## BaScO(AsO₄) (C2/c)
r2SCAN meta-GGA results
remark: elastically unstable
C44: -20.7 GPa
C55: 50.8 GPa
C66: 28.5 GPa
C15: 22.3 GPa
C25: -4.7 GPa
C35: -27.1 GPa

## CdBeS₂ (P4̄m2)
r2SCAN meta-GGA results
mean atoms-in-molecules (AIM) charge on Cd: 0.91 e
mean atoms-in-molecules (AIM) charge on Be: 1.68 e
mean atoms-in-molecules (AIM) charge on S: -1.29 e

## BaNiRu2O8 (C2/m)
r2SCAN+U shifted to the HSE06 gap results
theoretical absorption threshold measured from the band-gap energy: 0.33 eV
photon energy hν at the 10 per micron onset of direct absorption: 2.94 eV
optical absorption coefficient for vertical transitions at a wavelength of 589 nm: 0.00 per μm
ideal solar cell efficiency for a 0.5 μm thick absorber with direct absorption only: 12.5 %

## Sr₂Rh₂Sn (C2/c)
r2SCAN meta-GGA results
incompressibility: 67 GPa

## Au₂Zn₄Ga (C2/m)
r2SCAN meta-GGA results
reflectivity for light of wavelength 450 nm: 71 %
reflectivity for light of wavelength 550 nm: 71 %
reflectivity for light of wavelength 633 nm: 70 %
reflectivity for light of wavelength 650 nm: 70 %

## Ca(N₂H₄)₂(BH₄)₂ (C2/m)
r2SCAN+rVV10 results
mean atoms-in-molecules (AIM) charge on Ca: 1.60 e
mean atoms-in-molecules (AIM) charge on B: 1.79 e
mean atoms-in-molecules (AIM) charge on N: -0.82 e
mean atoms-in-molecules (AIM) charge on H: -0.12 e

## Na2CN2 (C2/m)
r2SCAN+SOC results
r2SCAN-calculated gap including spin-orbit effects: 3.75 eV

## Pb(PF₆)F (P1̄)
r2SCAN+SOC results
r2SCAN-calculated gap including spin-orbit effects: 5.68 eV

## Sr₂Ni(PO₄)₂ (P2₁/c)
r2SCAN+U results
effective valence band density of states (300 K): 3.2e+20 cm⁻³
ΔE to next VB (same spin): 0.00 eV
energy distance to the opposite-spin VBM: 0.21 eV

## SrRh₆Si₄ (P6̄m2)
r2SCAN meta-GGA results
V/N: 14.7 Å³/atom

## SrPd₉Al₂ (I4₁/amd)
r2SCAN meta-GGA results
V/N: 16.6 Å³/atom

## Cu₂Mn₃O₈ (C2/m)
r2SCAN+U shifted to the HSE06 gap results
long-wavelength refractive index: 2.45
ε_∞: 6.00
refractive index n (λ = 589 nm): 2.58
Δn(λ → ∞): 0.167
589 nm birefringence: 0.213
ν_d: 13

## Ru₃Rh (Pmm2)
r2SCAN meta-GGA results
formation enthalpy: 0.01 eV/atom

## YPd₃Zn₂ (P6₃/mmc)
r2SCAN meta-GGA results
unscreened Drude plasma frequency ħω_p: 5.15 eV
lowest unscreened intraband plasma energy over electric-field directions: 4.30 eV
lowest bulk plasmon energy: 11.76 eV
plasmonic quality factor −ε_1/ε_2 at 633 nm: 0.59
solar absorptance at zero transmittance: 35 %
daylight transmittance of a 10 nm film: 39 %

## Li₄MnVW₂O₁₂ (P1)
r2SCAN+U shifted to the HSE06 gap results
index of refraction at 589 nm for light polarized 19° from the c-axis: 2.27
n(589 nm) at 34° from the b axis: 2.37
refractive index at 589 nm in a direction 31° from the a axis: 2.40

## Ni3CuZn2 (P4/mmm)
r2SCAN meta-GGA results
mean atoms-in-molecules (AIM) charge on Ni: -0.16 e
mean atoms-in-molecules (AIM) charge on Cu: 0.00 e
mean atoms-in-molecules (AIM) charge on Zn: 0.24 e

## Li₂NpSnBr₈ (P1̄)
r2SCAN+U results
number of 6d electrons per neptunium atom in filled states: 2.2
number of 5f electrons per neptunium atom in filled states: 3.8
VBM-referenced center of mass of the occupied Np 5f partial DOS: -1.92 eV
number of 5s electrons per tin atom in filled states: 2.0
VBM-referenced center of mass of the occupied Sn 5s partial DOS: -4.92 eV
number of 5p electrons per tin atom in filled states: 1.4

## C₁₂H₆N₂O₄Pb (Pmn2₁)
HSE06 hybrid DFT results
theoretical band gap: 3.17 eV

## Ag₅AsSe₆ (C2/m)
r2SCAN meta-GGA results
intraband plasma frequency: 3.38 eV
Fermi velocity v_F (rms): 4.21 ×10⁵ m/s
interconnect figure of merit ρλ: 19.3 ×10⁻¹⁶ Ω m²
smallest intraband plasma frequency: 3.13 eV
ħω_p (max): 3.55 eV
resistivity–mean free path product along the best axis: 17.8 ×10⁻¹⁶ Ω m²

## Ni14AlSb (P4/mmm)
r2SCAN meta-GGA results
Al-site V_zz: -0.31 ×10²¹ V/m²
Al quadrupolar asymmetry parameter η_Q: 0.00
magnitude of C_Q(Al): 1.11 MHz
Al NQR frequency ν_NQR (highest line): 0.334 MHz
Sb-site V_zz: 2.33 ×10²¹ V/m²
Sb quadrupolar asymmetry parameter η_Q: 0.00

## KSb2(PO4)(SO4)2 (P-1)
r2SCAN meta-GGA results
C24: -3.0 GPa
C25: 2.6 GPa
C26: 5.4 GPa
C34: -6.0 GPa
C35: -4.2 GPa
C36: 0.2 GPa

## Ti₂VTe₆ (C2/m)
r2SCAN+rVV10 results
C44: 22.6 GPa
C55: 14.8 GPa
C66: 23.7 GPa
C15: 4.6 GPa
C25: 4.1 GPa
C35: 9.5 GPa

## Au3Sn4As (Cmmm)
r2SCAN meta-GGA results
small-sphere absorption in water over the 400–700 nm range: 6.6 μm²/μm³
small-sphere absorption in water over the 700–1350 nm range: 1.5 μm²/μm³

## FeNi₃Rh₂ (C2/m)
r2SCAN meta-GGA results
avg. Bader vol. (Fe): 10.3 Å^3
avg. Bader vol. (Ni): 11.1 Å^3
avg. Bader vol. (Rh): 14.6 Å^3

## Ba5Bi2OSe (P4/mmm)
r2SCAN+rVV10 results
hole effective mass in the ab plane: 0.21 m0
c-axis hole mass m_h,c: 3.2 m0

## CoUO₄ (Imma)
HSE06 hybrid DFT results
theoretical lowest direct bandgap: 2.87 eV
theoretical band gap in the presence of spin-orbit coupling: 2.62 eV

## Co14NiPd (Amm2)
r2SCAN meta-GGA results
Ni-site V_zz: 0.84 ×10²¹ V/m²
Ni quadrupolar asymmetry parameter η_Q: 0.35
magnitude of C_Q(Ni): 3.28 MHz
Ni NQR frequency ν_NQR (highest line): 1.67 MHz
Pd-site V_zz: 1.43 ×10²¹ V/m²
Pd quadrupolar asymmetry parameter η_Q: 0.22

## La₂Ni₄P₃ (I4̄m2)
r2SCAN meta-GGA results
reflectivity for light of wavelength 450 nm: 41 %
reflectivity for light of wavelength 550 nm: 46 %
reflectivity for light of wavelength 633 nm: 48 %
reflectivity for light of wavelength 650 nm: 49 %

## Ba₂Ni₄CuSi₄ (C2/m)
r2SCAN meta-GGA results
C11: 164 GPa
C12: 11.4 GPa
C13: 50.5 GPa
C22: 158 GPa
C23: 55.6 GPa
C33: 109 GPa

## YMg₂Rh₃ (P3̄m1)
r2SCAN meta-GGA results
remark: metallic, and in good metals electrons carry most of the heat
B/G: 2.26
longitudinal sound velocity: 5.07 km/s
sound velocity v_T (shear mode): 2.67 km/s
average sound velocity: 2.99 km/s
Debye temperature T_D: 350 K
amorphous limit of the lattice thermal conductivity: 0.89 W/m-K

## ScHfTe₄ (P2/m)
r2SCAN+rVV10 results
color coordinate L*: 71
a* (CIELAB colour): -6
b* coordinate in CIELAB colour space: 15
C* (CIELAB color): 16

## K₃SbCl₇ (Cm)
r2SCAN+rVV10 results
V/N: 29.9 Å³/atom